We ran ωB97M-V/SMD//B3LYP-D4 on the aqueous cleavage of the Si-H bond of SiH-H on an edge of a ten-atom cage cut from silicon and capped with H, as on a (100) face (a cluster model of silicon) by HF2⁻ (3 further explicit waters, etchant at 1 mol/L, associative path) (remark: this method missed its lab check; a structure keeps a stray imaginary mode; the vibrations don't confirm a saddle) and found that its electronic energy of the first transition state (Si-F bond formation) relative to the separated reactants is 45.9 kJ/mol.

We ran r²SCAN on ZrO2:Ba (Pca2₁, 3.12% cation-site substitution, 1.56% of O sites vacant for charge balance) ((001) film at -2% biaxial strain, one quasi-random Zr31BaO63 cell, uniform polarization reversal with oxygen crossing the cation planes, through Pbcm) (remark: the same calculation in r2SCAN+rVV10 missed its lab check; real films switch at far lower fields) and found that its forward intrinsic coercive field (maximum-slope estimate from the switching path) is 17.7 MV/cm and its homogeneous-switching coercive field from the path's steepest slope, backward is 15.5 MV/cm.

We ran r2SCAN+rVV10 on a surface Mo atom (bonded to 2 O and 10 Mo, and to Cl of the adsorbate; 1.1 Å below the adsorbate-free surface's top heavy atom) beside reacted BCl3 (split into BCl2 (on Mo and O) and Cl (on Mo)) on Mo(110) surface with a 1/2 ML (2×1) oxygen overlayer in threefold sites (coverage 0.89 per nm²) (remark: other products may be lower) and found that its shortest Mo–O bond is 2.08 Å, its longest Mo-O bond distance is 2.10 Å, its shortest Mo-Mo bond distance is 2.69 Å, its maximum bond distance r_max(Mo–Mo) is 3.18 Å and its r(Mo_surf–Cl_ads) is 2.56 Å.

We ran RPBE//rev-vdW-DF2 on CH3CCH2* → CH2CCH2* + H* on Al/Ir-terminated IrAl(110) (remark: not checked against measurements) and found that its reaction energy with each species adsorbed separately is 0.17 eV.

When an In atom (bonded to 5 O; 3.04 Å from the defect) at interstitial H (charge -1; as a hydroxyl; nearest metals In at 2.7 Å, In at 2.8 Å, In at 2.9 Å, In at 3.0 Å and In at 3.1 Å) in amorphous-phase In2O3 is calculated with HSE06 on r2SCAN geometries (remark: such values missed their lab check, which had only other elements; a learned potential made the glass; it may ionize in a larger cell; metals trap two of the electrons, and in HSE06 such forms are almost never as stable as charge +1; the sign means little, as η is near 1), the nuclear quadrupole interaction constant C_Q(¹¹⁵In) is -147 MHz.

When the vacancy–carbon complex (V_N–C_N) in AlN (charge +3, spin 1/2, about Cs symmetry, nucleus: Al with 2 N at 1.80 Å and 1 C at 1.89 Å, 1.89 Å from the atom with the most spin) is calculated with r2SCAN on HSE06 geometries, the aluminum-27 nuclear quadrupole coupling eQV_zz/h is 30.8 MHz and the Voronoi spin population of the atom is -0.007 electrons.

We ran RPBE//r2SCAN+rVV10 on the removal of one surface atom as RuBr3(g) on Br-adsorbed Ru(0001) (θ = 15.9 Br/nm², initially adsorbate-free surface) (0.76 nm² cell) (remark: not checked against measurements; a rebuilt layer, which a real surface needn't reach; an upper bound) and found that its energy of removal at the most favourable site found, using surface ligands where any are needed is 0.30 eV.

We ran r²SCAN on B on Si's site in Si2N2O (Cmc21) (charge -1, C1 symmetry, local vibrational mode: the highest of 3, mostly of atoms other than the defect's B, in a phonon gap) and found that its proportion of the vibrational mode's kinetic energy carried by an N neighbour 1.61 Å away from the B of the defect (greater share of 2 such neighbours) is 0.34, its kinetic energy distribution (KED) fraction for the more weakly contributing of 2 N atoms located 1.61 Å from the defect B is 0.17, its mode kinetic energy fraction on N at 1.60 Å from the defect's B is 0.10, its largest single-atom fractional contribution to the kinetic energy of the mode among 3 nearby silicon atoms is 0.08, its fractional contribution of a nearby silicon atom to the kinetic energy of the mode (2nd highest of 3 such contributions) is 0.07 and its normalised kinetic energy distribution (KED) weight of the Si atom contributing 3rd most to the mode out of 3 nearby is 0.04.

When the oxygen–aluminum complex (O_i–Al_Si) in Si (charge +1, atom: Si with 1 O at 1.81 Å and 3 Si at 2.33 to 2.48 Å, 1.8 Å from the defect) is calculated with r2SCAN ΔSCF (remark: such values missed their lab check; one k-point can split like atoms by about 0.3 eV; the frozen core may make Si's shifts 10 to 20% too large), the Si 2p binding energy shift with respect to the pristine bulk is 1.60 eV, the initial-state contribution to the Si 2p core-level shift relative to the perfect crystal is 1.52 eV and the final-state contribution to the Si 2p core-level shift relative to the perfect crystal is 0.08 eV.

We ran r2SCAN-D4//ωB97X-D3(BJ) on the reactant complex of the gas-phase reaction Ru(cyclo[CHCHCHCHN])(EtCp) + Si(OH)4 → Ru(cyclo[CHCHCHCHN])(OSi(OH)3) + EtCpH (singlet; second reactant: a molecular model of a silanol, in a model with no Si-H; surface modeled: silica; EtCpH: 1-ethylcyclopentadiene) (remark: not checked against measurements) and found that its ΔH_298 with respect to the isolated reactants is -52.8 kJ/mol.

When a ligand-transfer intermediate in the gas-phase reaction MoO2F2 + AlCl3 → MoO2ClF + AlCl2F (singlet, with both the old and the new bonds) is calculated with ωB97X-D3(BJ), the molybdenum–fluorine distance for the bond that the reaction cleaves is 2.14 Å, the Mayer bond order (MBO) of the Mo–F bond cleaved during the reaction is 0.29, the aluminum–chlorine distance for the bond that the reaction cleaves is 2.24 Å, the Mayer bond order (MBO) of the Al–Cl bond cleaved during the reaction is 0.68, the d(Mo–Cl) for the bond formed by the reaction is 2.49 Å and the bond order (Mayer) of the Mo–Cl bond formed on going from reactants to products is 0.61.

When lithium diffusion via vacancies in orthorhombic TiSi2 (Fddd) (on Si's site, paired with a vacancy of Si, axes a < b < c, rich limits set by the pure elements or spontaneous vacancies, ignoring other compounds) is calculated with RPBE on r2SCAN geometries (remark: the same calculation in r2SCAN missed its lab check; diffusion in real samples may be far faster), the Q with thermal equilibrium vacancies (Ti-rich limit) is 2.16 eV and the Q with thermal equilibrium vacancies (Si-rich limit) is 2.93 eV.